compound	space group	theory	V/N [Å³/atom]
LaRu2Sb2	I4/mmm	MACE-MPA-0 (machine-learned potential)	21.9
Sc2PSe	R-3m	r2SCAN meta-GGA	19.6
Mg2Zn3O5	C2	DFT (PBEsol)	11.8
Hg2ZnS3	Cmc2_1	r2SCAN meta-GGA	23.6
BiSb5Se4S2Te3	P1	r²SCAN+D3(BJ)	28.6
Ca3Pt4Si2	C2/m	DFT (PBEsol)	19.4
CdHg4Te5	Imm2	Stillinger-Weber (force field)	33.8
Y2CoPdC	C2/m	DFT (PBEsol)	17.1